First-principles data

TaW3SSe7 [Pm], neutral Se vacancy (site 2 of 7), 24-atom cell, from the pure elements; rev-vdW-DF2 (remark: doubtful: it includes the strain energy of another functional's geometry); defect formation energy 2.95 eV
CoPdNi<sub>5</sub> [I4mm, #107], neutral palladium antisite on the cobalt site, 35-atom cell, from the pure elements; MACE-MPA-0 (machine-learned potential); defect formation energy 0.19 eV